First-principles data

the tetragonal La₂AgCu (110) surface (P4/mmm, no. 123) (10.5 Å film) was studied in HISS, where its work function equals 2.89 eV.

The (100) surface of MgAuZn2 (I-4m2) (10.1 Å film) was studied in HSE06 (remark: doubtful), where its work function equals 4.12 eV.

the tetragonal Pt₄Pd₄Bi (100) surface (I4/mmm, no. 139) (12.7 Å film) was studied in HSE06, where its work function equals 4.73 eV.

Within r2SCAN+rVV10, the tetragonal Y₅Ir₄Ni (110) surface (P4/mmm, no. 123) (9.4 Å film) is found to have a work function of 3.63 eV.

the orthorhombic LaRhSi₂ (001) surface (Cmcm, no. 63) (8.4 Å film) was studied in HSE12s+SOC, where its work function equals 3.93 eV.

the trigonal Sc₃Sb₂S (11-20) surface (P-3m1, no. 164) (7.8 Å film) was studied in HSE06, where its work function equals 3.86 eV.

the cubic TiMnPtAl (110) surface (F-43m, no. 216) (8.5 Å film) was studied in LDA, where its work function equals 4.59 eV.

the tetragonal Hf₂CuIn (100) surface (I4/mmm, no. 139) (8.8 Å film) was studied in r2SCAN, where its work function equals 4.12 eV.

Within PBEsol, the orthorhombic ordered In₀.₅Ga₀.₅As (110) surface (Amm2, no. 38) (8.7 Å film) is found to have a work function of 4.35 eV.

Within HSE06, the (10-10) surface of MgHfSn2 (R-3m) (3.8 Å film) is found to have a work function of 4.14 eV.

The (110) surface of Sc4TiIr5 (P4/mmm) (8.7 Å film) was studied in r2SCAN, where its work function equals 4.24 eV.

The (110) surface of Ti2MnIn (P4/mmm) (6.4 Å film) was studied in HSE06, where its work function equals 4.67 eV.